Relaxed structures from a DFT study of the reaction Si-CH3 + CH3OH → Si-OCH3 + CH4 of one molecule with one Si-CH3 bond in hydrogenated amorphous silicon carbide (SiC:H) with 42% H (modelled as Si40C44H60)

They can include metastable forms, forms that only their symmetry keeps from distorting, and reference structures, such as a clean host or a free molecule. Many lattices were held, and may come from another functional. Learned potentials proposed many of the starting structures, and made any amorphous part.

A cell of the film after the reaction, with the volatile product taken out (44 C, 60 H, 1 O and 40 Si atoms), relaxed in r2SCAN+rVV10:
145
Lattice="11.5108 0.0147 0.3365 0.017 11.3964 0.351 0.337 0.3487 11.2962" pbc="T T T"
H 2.644 4.469 0.332
C 2.824 0.948 0.354
H 7.371 1.384 0.437
H 0.638 6.627 0.369
Si 1.056 1.613 0.518
H 10.114 3.981 0.495
C 3.643 4.055 0.518
H 6.58 8.221 0.605
H 8.785 6.412 0.677
C 7.98 0.639 0.997
Si 10.304 8.221 1.043
C 11.098 0.471 1.079
H 7.564 4.58 1.188
H 6.207 5.731 1.157
H 5.323 10.303 1.178
Si 9.554 1.628 1.302
H 3.812 4.049 1.598
C 9.351 6.722 1.565
C 6.748 5.004 1.782
H 10.067 5.912 1.772
Si 1.654 9.073 1.781
Si 3.523 0.196 1.972
C 0.972 2.668 2.076
H 1.676 3.509 2.115
H 6.062 4.198 2.06
C 5.218 10.667 2.207
H 1.88 5.868 2.296
Si 6.689 0.318 2.367
H 4.686 6.846 2.362
H 6.701 8.63 2.454
C 11.196 9.052 2.518
H 6.169 1.709 2.564
H 11.483 3.109 2.552
H 9.585 2.146 2.7
Si 2.292 7.208 2.789
H 8.272 9.208 2.868
Si 10.989 10.835 2.946
O 7.23 5.598 2.971
Si 8.302 6.859 3.049
C 2.732 10.03 3
H 3.727 2.435 3.133
C 4.161 7.357 3.184
C 7.476 8.521 3.22
C 3.315 1.439 3.337
Si 4.401 9.274 3.285
H 9.61 11.015 3.45
Si 1.463 1.625 3.615
H 11.376 5.133 3.89
C 0.612 11.322 4.096
H 3.814 1.064 4.239
C 1.212 7.886 4.269
Si 10.856 8.254 4.3
H 4.081 4.955 4.366
H 1.86 5.231 4.379
C 7.259 11.196 4.452
C 9.368 6.82 4.557
Si 1.782 9.849 4.572
H 8.296 11.509 4.584
H 0.59 3.573 4.711
H 6.638 0.426 4.776
H 8.525 3.899 4.812
Si 4.499 6.339 4.768
Si 6.901 9.385 4.814
H 6.444 4.981 4.93
Si 10.436 5.406 5.019
C 5.052 9.422 5.022
C 1.201 2.766 5.127
H 9.977 2.929 5.082
H 9.763 0.587 5.159
H 2.191 3.227 5.264
Si 1.577 6.366 5.282
C 9.459 3.844 5.387
C 6.239 5.911 5.47
H 4.79 8.453 5.479
Si 10.986 11.194 5.843
H 4.49 0.506 5.889
Si 7.939 6.732 5.904
C 10.572 9.321 5.863
C 3.177 6.761 6.148
H 8.23 0.234 6.253
C 7.542 8.481 6.361
Si 4.375 10.429 6.433
H 5.93 5.583 6.477
C 11.468 6.081 6.489
C 2.497 9.967 6.47
Si 0.571 2.284 6.843
H 3.406 6.022 6.934
Si 9.052 9.305 6.984
C 11.527 0.498 7.14
Si 11.377 7.941 7.079
Si 2.31 8.195 7.091
Si 9.15 3.933 7.219
C 8.41 5.685 7.476
C 8.456 11.055 7.509
H 5.369 7.305 7.597
H 8.112 2.972 7.694
Si 0.241 5.07 7.698
H 1.695 4.769 7.84
H 7.402 5.387 7.822
Si 6.357 8.386 7.815
C 5.473 10.021 7.946
Si 1.51 10.928 7.93
H 3.767 0.557 7.991
H 6.37 1.21 8.019
C 10.787 3.492 8.074
C 9.984 8.228 8.315
C 2.824 0.456 8.543
H 4.517 2.948 8.455
Si 6.866 11.2 8.502
Si 9.962 11.549 8.494
Si 2.164 2.215 8.634
H 4.837 9.993 8.842
Si 8.851 6.873 8.862
C 2.706 7.941 8.903
C 3.691 3.19 9.137
H 3.544 4.277 9.109
H 2.545 6.867 9.085
H 3.773 8.12 9.082
H 11.449 5.922 9.22
C 7.3 7.808 9.368
Si 10.396 9.583 9.524
C 0.631 10.204 9.488
C 9.921 1.036 9.749
Si 10.676 2.756 9.831
H 6.613 7.087 9.845
C 0.908 2.189 9.991
H 9.319 6.108 10.053
Si 1.679 8.851 10.18
C 7.228 10.816 10.279
Si 11.567 0.457 10.494
H 4.787 11.187 10.525
H 11.484 7.133 10.573
Si 7.683 9.058 10.72
Si 3.336 11.357 10.672
H 6.375 11.191 10.846
Si 4.167 2.757 10.935
H 5.607 2.345 10.987
C 0.491 7.709 11.005
Si 8.78 11.381 11.128
H 8.87 3.759 11.218
C 9.481 9.556 11.186
C 9.914 3.465 11.382
H 4.701 5.097 11.361
C 2.76 9.718 11.387
H 3.692 9.144 11.555

A cell of the film after the reaction, with the volatile product taken out (44 C, 60 H, 1 O and 40 Si atoms), relaxed in r2SCAN+rVV10:
145
Lattice="11.5108 0.0147 0.3365 0.017 11.3964 0.351 0.337 0.3487 11.2962" pbc="T T T"
C 2.825 0.948 0.395
H 0.625 6.626 0.399
H 7.374 1.394 0.475
Si 1.058 1.616 0.555
H 10.16 3.969 0.553
H 2.972 4.492 0.619
H 6.573 8.214 0.649
C 3.934 3.97 0.655
H 8.796 6.361 0.737
C 7.975 0.646 1.04
C 11.098 0.472 1.12
Si 10.291 8.218 1.079
H 5.304 10.3 1.214
Si 9.557 1.626 1.347
H 6.83 4.367 1.429
C 9.35 6.712 1.618
H 4.224 3.859 1.705
Si 1.638 9.073 1.818
H 10.087 5.934 1.861
Si 3.513 0.193 2.014
C 0.989 2.676 2.11
H 1.72 3.496 2.143
C 5.205 10.663 2.244
H 1.868 5.868 2.327
Si 6.67 0.324 2.398
H 4.695 6.848 2.412
H 8.225 4.171 2.518
C 7.179 4.5 2.462
H 6.753 8.746 2.474
H 6.128 1.709 2.567
H 11.512 3.147 2.581
C 11.18 9.053 2.554
H 9.6 2.13 2.752
Si 2.282 7.208 2.822
O 7.01 5.851 2.86
H 8.326 9.273 2.962
C 2.718 10.029 3.038
Si 10.979 10.836 2.985
H 6.575 3.852 3.11
Si 8.26 6.918 3.066
H 3.726 2.422 3.206
C 4.146 7.359 3.218
C 7.501 8.596 3.259
Si 4.387 9.271 3.323
C 3.305 1.426 3.39
H 9.599 11.022 3.489
Si 1.454 1.627 3.656
H 11.345 5.129 3.924
C 0.599 11.325 4.135
H 8.253 0.156 4.274
H 3.793 1.033 4.29
C 1.197 7.888 4.304
Si 10.843 8.255 4.333
H 4.069 4.955 4.401
H 1.838 5.232 4.411
C 7.233 11.236 4.498
C 9.333 6.817 4.582
Si 1.769 9.851 4.609
H 0.564 3.572 4.748
H 6.609 0.47 4.815
Si 4.484 6.341 4.797
H 8.491 3.881 4.888
H 6.439 4.987 4.94
Si 6.892 9.419 4.858
H 9.955 2.927 5.13
Si 10.408 5.409 5.053
C 5.042 9.429 5.06
H 9.749 0.59 5.199
C 1.182 2.771 5.165
H 2.168 3.241 5.299
Si 1.559 6.367 5.315
C 9.44 3.843 5.438
C 6.229 5.911 5.492
H 4.795 8.457 5.518
H 4.476 0.508 5.935
Si 7.921 6.741 5.936
C 10.557 9.323 5.897
Si 10.973 11.198 5.882
C 3.161 6.76 6.181
H 8.215 0.241 6.296
C 7.528 8.492 6.396
H 5.924 5.551 6.49
C 11.445 6.085 6.519
C 2.483 9.97 6.509
Si 4.361 10.431 6.474
Si 0.558 2.291 6.886
H 3.39 6.023 6.968
Si 9.039 9.31 7.022
Si 11.362 7.944 7.112
Si 2.296 8.195 7.126
C 11.514 0.504 7.18
Si 9.136 3.941 7.271
C 8.393 5.695 7.512
H 5.363 7.302 7.627
C 8.444 11.06 7.55
H 8.096 2.983 7.747
H 1.683 4.774 7.853
H 7.385 5.399 7.859
Si 6.346 8.388 7.853
H 3.76 0.568 8.031
C 5.459 10.022 7.986
Si 1.5 10.936 7.97
H 6.354 1.211 8.061
C 10.773 3.5 8.122
Si 11.738 5.092 8.066
C 9.972 8.235 8.351
H 4.469 3.124 8.516
Si 6.853 11.201 8.546
Si 9.949 11.555 8.536
C 2.816 0.469 8.584
Si 2.151 2.226 8.682
Si 8.838 6.88 8.899
C 2.691 7.943 8.937
H 4.823 9.993 8.882
H 2.531 6.87 9.121
H 3.759 8.122 9.116
C 3.637 3.245 9.223
H 3.402 4.317 9.275
H 11.452 5.935 9.251
C 7.287 7.813 9.406
C 0.62 10.21 9.525
Si 10.385 9.588 9.562
C 9.909 1.041 9.793
Si 10.661 2.763 9.881
H 6.601 7.092 9.883
C 0.894 2.19 10.034
H 9.313 6.113 10.085
Si 1.665 8.853 10.215
C 7.215 10.818 10.323
Si 11.557 0.46 10.534
H 11.467 7.135 10.606
H 4.773 11.163 10.562
Si 3.326 11.354 10.711
Si 7.669 9.057 10.764
H 5.611 2.192 10.878
H 6.364 11.196 10.889
Si 4.213 2.721 10.97
C 0.476 7.71 11.038
C 9.469 9.556 11.224
Si 8.768 11.382 11.17
H 8.883 3.814 11.318
C 9.92 3.477 11.444
C 2.742 9.719 11.424
H 5.009 4.974 11.469
H 3.674 9.145 11.594

A cell of the film with the gas or its products, at a minimum along the reaction's path (45 C, 64 H, 1 O and 40 Si atoms), relaxed in r2SCAN+rVV10:
150
Lattice="11.2553 -0.079 0.1815 -0.0796 11.4437 -0.0946 0.1815 -0.0948 11.2771" pbc="T T T"
C 0.88 3.059 0.038
Si 0.449 6.824 0.01
C 6.721 2.863 0.359
C 2.071 5.974 0.353
H 7.417 5.999 0.447
H 9.652 5.595 0.492
C 1.788 0.156 0.603
H 1.825 8.921 0.704
H 3.347 3.645 0.863
Si 7.986 1.618 0.996
Si 2 4.251 0.978
H 2.739 6.555 0.999
Si 8.828 7.978 1.042
H 4.43 9.996 1.012
C 9.459 2.854 1.067
H 4.558 1.729 1.203
H 6.505 3.562 1.181
Si 11.111 11.319 1.208
C 7.709 6.472 1.389
C 10.671 7.638 1.501
Si 11.103 2.11 1.556
H 9.069 3.72 1.618
C 8.093 9.684 1.601
H 7.02 9.486 1.747
H 6.779 6.732 1.901
H 11.144 8.545 1.884
H 8.212 5.703 1.974
Si 2.471 0.802 2.25
C 4.288 1.459 2.226
H 10.656 6.938 2.348
H 5.451 10.395 2.518
C 7.483 0.966 2.757
C 0.975 1.933 2.814
H 4.114 4.228 2.766
C 1.58 4.697 2.783
H 0.528 5.04 2.763
Si 5.627 0.369 3.035
Si 8.593 10.898 3.008
C 10.53 10.888 2.981
H 2.177 5.574 3.053
Si 4.391 2.925 3.415
H 8.705 3.351 3.503
C 2.114 11.221 3.747
H 8.155 5.34 3.784
O 8.19 7.42 3.846
H 10.253 8.222 3.819
H 2.202 10.13 3.752
Si 7.641 2.418 3.936
Si 1.544 3.24 3.923
H 9.749 6.126 3.941
H 7.221 7.357 3.856
Si 0.468 0.585 3.989
C 8.7 6.167 4.244
C 5.97 3.165 4.337
H 6.035 5.948 4.34
Si 10.326 9.568 4.372
C 3.097 2.502 4.7
H 6.526 8.639 4.793
C 8.728 10.417 4.832
C 5.125 0.364 4.87
H 9.922 4.512 5.027
Si 3.25 0.619 5.117
H 3.36 5.462 5.138
H 5.325 10.831 5.175
Si 5.791 4.789 5.252
H 8.645 6.066 5.324
H 1.009 8.866 5.557
Si 5.953 1.834 5.712
C 7.9 1.89 5.715
Si 7.609 9.208 5.655
Si 0.212 3.118 5.766
H 10.531 6.795 5.821
C 0.032 9.319 5.773
C 11.071 1.128 5.913
C 4.017 5.01 5.895
Si 9.206 0.53 6.07
C 9.995 4.161 6.057
Si 3.33 3.318 6.335
H 0.2 10.216 6.371
H 4.549 8.489 6.462
Si 8.365 3.485 6.64
H 10.263 5.035 6.66
H 4.087 5.734 6.711
C 6.895 4.794 6.769
Si 10.312 7.847 6.837
H 6.341 11.148 6.766
C 2.669 0.298 6.94
C 6.677 10.13 6.902
H 2.624 9.022 6.953
C 1.577 3.107 7.113
C 8.459 8.161 7.056
C 4.881 2.41 7.166
Si 1.127 1.255 7.277
H 2.864 7.178 7.497
Si 5.346 9.12 7.548
Si 7.377 6.569 7.684
H 0.262 6.214 7.779
C 8.934 0.115 7.879
Si 2.723 10.147 7.896
H 8.711 2.977 7.988
H 1.357 3.649 8.041
Si 4.065 0.932 8.066
Si 5.871 3.749 8.077
Si 7.988 9.96 8.129
H 8.116 0.785 8.199
H 2.446 5.785 8.431
C 11.062 7.052 8.379
C 4.477 10.562 8.433
H 9.785 0.393 8.484
C 2.8 6.825 8.533
H 10.546 9.812 8.494
H 8.515 4.557 8.643
C 5.996 7.607 8.576
H 6.847 2.981 8.884
C 8.302 5.571 8.975
C 0.595 0.895 9.07
H 3.113 2.747 9.179
C 4.914 4.77 9.324
Si 4.553 6.606 9.273
Si 1.278 7.757 9.251
H 10.946 1.407 9.439
C 1.682 9.609 9.389
Si 0.092 10.576 9.356
H 3.941 4.3 9.499
C 3.399 1.779 9.613
H 10.239 3.079 9.558
Si 9.77 6.421 9.626
H 7.664 5.457 9.863
C 7.26 10.05 9.914
H 9.4 8.703 9.961
Si 5.438 10.652 10.038
Si 7.098 8.21 10.087
H 4.211 2.015 10.307
H 5.455 4.606 10.268
C 8.907 7.847 10.416
Si 1.806 1.431 10.496
H 5.621 0.615 10.562
H 2.72 5.865 10.648
H 4.475 6.959 10.703
H 7.397 3.34 10.845
Si 10.669 3.561 10.898
C 10.571 5.395 10.963
H 4.535 8.641 11.089
Si 2.518 9.91 11.088
C 10.358 10.399 11.102
H 5.959 2.404 11.237
C 4.37 9.715 11.235
H 6.358 7.794 11.292
H 10.503 9.336 11.318
Si 8.466 10.694 11.297

A cell of the film with the gas or its products, at a minimum along the reaction's path (45 C, 64 H, 1 O and 40 Si atoms), relaxed in r2SCAN+rVV10:
150
Lattice="11.2553 -0.079 0.1815 -0.0796 11.4437 -0.0946 0.1815 -0.0948 11.2771" pbc="T T T"
C 0.836 3.096 0.027
Si 0.406 6.884 0.001
C 2.02 6.01 0.317
C 6.64 2.942 0.384
H 9.591 5.657 0.52
C 1.717 0.192 0.581
H 1.813 8.95 0.657
H 3.346 3.694 0.757
Si 1.995 4.279 0.931
H 2.711 6.588 0.941
Si 7.912 1.677 0.965
C 9.4 2.891 1.029
H 4.37 10.12 0.975
Si 8.818 8.094 1.082
H 4.488 1.766 1.176
H 6.417 3.597 1.241
Si 11.121 -0.087 1.264
H 7.729 5.824 1.357
Si 11.041 2.149 1.539
C 10.686 7.781 1.476
H 9.003 3.754 1.576
C 8.053 9.791 1.569
H 6.986 9.557 1.709
C 7.688 6.808 1.846
H 6.654 7.153 1.762
H 11.183 8.711 1.762
Si 2.404 0.841 2.231
C 4.223 1.494 2.2
H 10.715 7.164 2.379
H 5.4 10.433 2.503
C 7.415 1.024 2.729
H 4.098 4.251 2.708
C 1.649 4.724 2.745
H 0.665 5.207 2.689
H 9.675 5.433 2.692
C 0.895 1.97 2.81
H 7.876 6.655 2.908
Si 5.57 0.413 3.006
H 2.352 5.519 3.011
C 10.469 10.902 2.953
Si 8.522 10.982 2.99
Si 4.34 2.964 3.393
H 8.58 3.4 3.367
H 2.148 10.168 3.732
C 2.056 11.259 3.728
C 9.83 5.32 3.768
H 9.693 8.248 3.795
Si 7.571 2.493 3.896
Si 1.483 3.289 3.9
Si 0.407 0.609 3.98
H 10.214 4.313 3.958
H 10.581 6.042 4.105
C 5.906 3.208 4.329
H 6.034 6.011 4.348
Si 10.181 9.559 4.301
O 8.602 5.514 4.446
H 7.015 8.305 4.585
C 3.034 2.544 4.675
C 5.074 0.414 4.84
C 8.671 10.499 4.833
Si 3.198 0.665 5.09
H 3.323 5.491 5.125
H 8.733 6.223 5.098
H 5.252 10.867 5.123
Si 5.77 4.851 5.232
H 0.893 8.651 5.338
Si 7.641 9.179 5.621
Si 5.918 1.881 5.69
C 7.88 1.97 5.669
Si 0.175 3.17 5.797
H 10.267 6.754 5.83
C 11.227 9.102 5.8
C 11.028 1.163 5.907
C 3.986 5.045 5.881
Si 9.154 0.593 6.055
H 10.162 5.136 6.202
H 0.272 10.084 6.16
Si 3.309 3.35 6.311
H 4.434 8.428 6.474
C 10.048 4.143 6.632
H 6.252 11.06 6.603
Si 8.287 3.519 6.701
H 4.04 5.769 6.699
C 6.831 4.829 6.795
Si 10.229 7.838 6.846
C 6.588 10.053 6.792
C 2.62 0.328 6.907
H 2.521 9.066 6.896
C 4.848 2.43 7.148
C 1.587 3.127 7.093
C 8.421 8.196 7.102
Si 1.092 1.294 7.255
H 2.798 7.266 7.467
Si 5.265 9.09 7.514
H 10.295 4.246 7.697
Si 7.304 6.568 7.715
C 8.808 0.14 7.847
H 0.197 6.224 7.795
Si 2.663 10.178 7.85
Si 4.019 0.951 8.032
H 8.38 2.89 8.044
H 1.353 3.688 8.008
H 7.957 0.784 8.135
Si 5.772 3.795 8.091
Si 7.894 9.957 8.075
H 2.373 5.856 8.367
C 10.989 7.064 8.379
H 10.513 9.886 8.399
C 4.428 10.566 8.376
H 9.612 0.435 8.511
C 2.724 6.893 8.496
C 5.93 7.621 8.575
H 8.338 4.545 8.775
C 0.539 0.952 9.036
H 6.674 3.064 8.999
C 8.191 5.587 9.057
H 3.079 2.753 9.158
Si 1.21 7.805 9.229
H 3.712 4.393 9.301
C 4.726 4.803 9.275
Si 4.461 6.65 9.259
H 10.885 1.462 9.39
C 1.619 9.66 9.353
H 10.209 3.161 9.539
Si 11.289 10.555 9.479
C 3.35 1.782 9.591
Si 9.691 6.44 9.65
C 7.193 10.062 9.873
H 7.573 5.564 9.97
H 9.31 8.713 10.004
Si 5.387 10.691 9.978
Si 7.023 8.227 10.095
H 4.161 2.011 10.287
H 5.144 4.553 10.262
H 5.606 0.668 10.447
Si 1.748 1.465 10.47
C 8.825 7.854 10.462
H 2.641 5.899 10.599
H 4.385 7.024 10.682
H 7.305 3.463 10.897
Si 10.627 3.614 10.894
C 10.516 5.449 10.995
C 10.288 10.463 11.037
H 4.499 8.724 11.096
Si 2.465 9.96 11.051
H 5.881 2.49 11.249
H 10.428 9.4 11.249
C 4.319 9.801 11.204
Si 8.399 10.767 11.245
H 6.263 7.797 11.281

A cell of the film with the gas or its products, at a minimum along the reaction's path (45 C, 64 H, 1 O and 40 Si atoms), relaxed in r2SCAN+rVV10:
150
Lattice="11.2553 -0.079 0.1815 -0.0796 11.4437 -0.0946 0.1815 -0.0948 11.2771" pbc="T T T"
C 4.29 9.91 0.001
C 0.936 3.079 0.1
Si 0.572 6.857 0.066
H 6.26 7.939 0.147
Si 8.365 10.843 0.058
C 6.776 2.875 0.411
C 2.168 5.962 0.377
H 9.707 5.679 0.598
C 1.852 0.176 0.658
H 1.996 8.929 0.72
H 6.319 5.992 0.853
H 3.387 3.618 0.953
Si 2.055 4.259 1.043
H 2.855 6.546 0.996
H 4.518 10.152 1.045
Si 8.053 1.657 1.056
C 9.521 2.889 1.144
H 6.524 3.549 1.24
H 4.679 5.356 1.151
Si 9.09 8.132 1.178
H 4.622 1.766 1.277
Si 11.179 11.343 1.252
Si 11.162 2.13 1.619
C 5.517 5.9 1.579
C 10.933 7.787 1.569
H 9.131 3.745 1.707
H 0.225 8.763 1.684
C 8.222 9.765 1.664
H 7.173 9.458 1.799
H 5.205 6.902 1.886
O 8.26 6.878 1.855
Si 2.535 0.819 2.311
C 4.355 1.476 2.295
H 5.887 5.365 2.451
H 10.929 7.149 2.464
H 5.562 10.421 2.595
C 7.553 1.023 2.825
C 1.632 4.726 2.838
H 0.586 5.084 2.831
C 1.036 1.949 2.875
H 4.07 4.212 2.877
H 9.596 5.677 2.918
H 7.881 5.23 2.972
C 8.571 6.075 2.97
C 10.6 10.897 3.033
Si 5.702 0.402 3.103
H 2.248 5.593 3.102
Si 8.661 10.971 3.08
Si 4.438 2.938 3.499
H 8.796 3.388 3.621
H 2.267 10.152 3.827
C 2.177 11.243 3.815
H 8.456 6.622 3.913
H 9.865 8.253 3.856
Si 7.707 2.469 4.014
Si 1.599 3.266 3.976
Si 0.53 0.602 4.054
C 6.03 3.215 4.402
Si 10.325 9.557 4.385
H 6.183 6.019 4.486
H 7.126 8.309 4.664
C 3.142 2.522 4.775
C 5.184 0.406 4.934
C 8.803 10.483 4.916
Si 3.307 0.652 5.183
H 9.944 4.778 5.173
H 3.444 5.505 5.193
H 5.377 10.869 5.232
Si 5.874 4.844 5.335
H 1.045 8.677 5.419
C 0.111 9.182 5.703
Si 7.777 9.16 5.703
Si 6.012 1.878 5.779
C 7.953 1.929 5.791
Si 0.248 3.175 5.803
H 10.409 6.729 5.837
C 11.124 1.166 5.975
C 4.089 5.046 5.957
Si 9.263 0.572 6.145
C 10.036 4.244 6.125
H 0.385 10.081 6.265
Si 3.385 3.361 6.396
H 4.585 8.396 6.583
Si 8.425 3.528 6.705
H 6.404 11.049 6.694
H 4.143 5.766 6.778
C 6.97 4.824 6.861
H 10.302 5 6.872
Si 10.378 7.788 6.876
C 6.734 10.038 6.88
C 2.724 0.34 7
H 2.672 9.072 6.96
C 4.939 2.45 7.23
C 1.62 3.162 7.158
C 8.573 8.178 7.168
Si 1.182 1.308 7.327
H 2.961 7.232 7.536
Si 5.412 9.081 7.61
Si 7.465 6.577 7.78
C 8.948 0.125 7.938
H 0.348 6.186 7.888
Si 2.796 10.178 7.925
H 8.806 3.016 8.046
Si 4.134 0.956 8.115
H 1.398 3.697 8.091
H 8.103 0.769 8.243
Si 5.934 3.779 8.153
Si 8.047 9.935 8.158
H 2.535 5.827 8.446
C 11.14 7.042 8.441
C 4.562 10.571 8.446
H 10.648 9.86 8.488
H 9.767 0.412 8.586
C 2.889 6.864 8.567
C 6.094 7.615 8.677
H 8.561 4.57 8.786
H 6.906 3.001 8.957
C 0.656 0.944 9.115
C 8.366 5.592 9.103
H 3.18 2.756 9.23
Si 4.626 6.635 9.344
Si 1.368 7.781 9.292
C 4.96 4.793 9.393
C 1.762 9.643 9.425
Si 0.175 10.617 9.374
H 10.998 1.441 9.492
H 3.977 4.33 9.527
H 10.297 3.158 9.64
C 3.464 1.79 9.672
Si 9.848 6.441 9.733
H 7.739 5.516 10.006
C 7.345 10.052 9.957
Si 5.536 10.692 10.043
H 9.456 8.703 10.091
Si 7.183 8.222 10.213
H 5.474 4.604 10.346
H 4.271 2.032 10.369
H 5.751 0.674 10.487
Si 1.863 1.459 10.55
C 8.993 7.845 10.578
H 2.797 5.813 10.664
H 4.509 7.04 10.753
H 7.447 3.383 10.918
Si 10.729 3.611 10.99
C 10.649 5.447 11.089
Si 2.616 9.952 11.119
C 10.436 10.446 11.12
H 4.661 8.738 11.189
H 6.033 2.393 11.267
H 10.601 9.383 11.319

A cell of the film after the reaction, with the volatile product taken out (44 C, 60 H, 1 O and 40 Si atoms), relaxed in r2SCAN+rVV10:
145
Lattice="11.2553 -0.079 0.1815 -0.0796 11.4437 -0.0946 0.1815 -0.0948 11.2771" pbc="T T T"
C 4.279 9.882 0.009
C 0.951 3.082 0.103
Si 0.57 6.861 0.08
Si 8.361 10.84 0.066
H 6.273 7.839 0.155
C 6.783 2.902 0.421
C 2.177 5.975 0.388
H 9.712 5.67 0.591
C 1.858 0.18 0.659
H 1.957 8.936 0.728
H 3.419 3.642 0.932
Si 2.079 4.265 1.037
H 2.877 6.546 1.007
Si 8.057 1.667 1.06
C 9.531 2.89 1.139
H 4.509 10.117 1.055
H 6.541 3.593 1.243
Si 9.057 8.112 1.165
H 4.629 1.764 1.265
Si 11.183 11.344 1.254
Si 11.171 2.133 1.619
C 10.893 7.755 1.588
H 9.145 3.749 1.7
H 0.168 8.727 1.742
C 8.215 9.759 1.671
O 8.173 6.851 1.769
H 7.161 9.469 1.807
Si 2.541 0.828 2.311
C 4.362 1.494 2.289
H 10.871 7.089 2.463
H 5.561 10.44 2.582
C 7.563 1.03 2.827
H 4.194 4.268 2.819
C 1.655 4.724 2.833
H 0.609 5.083 2.814
C 1.039 1.95 2.878
H 7.71 5.232 2.9
H 9.447 5.615 2.869
C 8.434 6.048 2.9
C 10.604 10.894 3.036
Si 5.708 0.417 3.1
H 2.268 5.59 3.103
Si 8.664 10.97 3.084
Si 4.469 2.969 3.477
H 8.807 3.398 3.623
H 8.328 6.609 3.837
H 2.286 10.163 3.833
C 2.187 11.253 3.815
H 9.855 8.248 3.867
Si 7.722 2.474 4.019
Si 1.609 3.269 3.973
Si 0.535 0.602 4.056
C 6.046 3.214 4.408
H 6.152 6.008 4.438
Si 10.324 9.554 4.389
H 7.127 8.311 4.677
C 3.166 2.549 4.756
C 5.194 0.411 4.93
C 8.806 10.486 4.923
Si 3.321 0.668 5.176
H 9.958 4.783 5.166
H 3.449 5.519 5.207
H 5.381 10.872 5.225
Si 5.879 4.849 5.324
H 1.045 8.671 5.422
C 0.112 9.18 5.705
Si 7.778 9.165 5.712
Si 6.023 1.88 5.779
C 7.965 1.932 5.796
Si 0.257 3.176 5.8
H 10.394 6.733 5.842
C 11.13 1.167 5.979
C 4.098 5.056 5.964
C 10.048 4.249 6.118
Si 9.268 0.573 6.155
H 0.388 10.079 6.265
Si 3.396 3.369 6.391
H 4.582 8.399 6.591
Si 8.436 3.537 6.701
H 6.399 11.05 6.704
H 4.164 5.772 6.787
C 6.978 4.835 6.852
H 10.316 5.004 6.865
Si 10.376 7.791 6.882
C 6.731 10.04 6.889
C 2.735 0.347 6.995
H 2.671 9.074 6.964
C 4.947 2.453 7.228
C 1.631 3.163 7.153
C 8.572 8.184 7.181
Si 1.19 1.31 7.327
H 2.974 7.232 7.561
Si 5.41 9.08 7.619
Si 7.467 6.58 7.785
H 0.357 6.188 7.885
Si 2.797 10.182 7.926
C 8.944 0.124 7.951
H 8.822 3.03 8.042
Si 4.141 0.96 8.116
H 1.412 3.703 8.085
Si 5.945 3.781 8.148
H 8.099 0.771 8.248
Si 8.041 9.932 8.171
C 11.147 7.042 8.441
H 2.54 5.827 8.465
H 10.648 9.865 8.489
C 4.562 10.573 8.457
H 9.76 0.414 8.601
C 2.895 6.863 8.591
C 6.091 7.613 8.685
H 8.556 4.568 8.792
H 6.923 3 8.943
C 0.662 0.944 9.117
C 8.368 5.592 9.107
H 3.185 2.759 9.23
Si 1.367 7.784 9.301
C 4.978 4.786 9.401
Si 4.633 6.624 9.361
C 1.761 9.645 9.427
Si 0.173 10.619 9.377
H 11.006 1.445 9.49
H 3.999 4.318 9.545
H 10.315 3.156 9.636
C 3.47 1.793 9.671
Si 9.854 6.439 9.73
H 7.75 5.523 10.017
C 7.333 10.038 9.976
H 9.455 8.709 10.08
Si 5.526 10.679 10.062
Si 7.178 8.2 10.224
H 4.278 2.036 10.367
H 5.499 4.604 10.353
H 5.738 0.657 10.528
Si 1.871 1.46 10.55
C 8.997 7.849 10.564
H 2.796 5.834 10.67
H 4.539 6.999 10.782
H 7.459 3.393 10.918
Si 10.744 3.611 10.987
C 10.658 5.445 11.085
Si 2.607 9.948 11.125
C 10.435 10.445 11.126
H 4.648 8.71 11.191
H 6.035 2.427 11.285
H 10.599 9.381 11.328
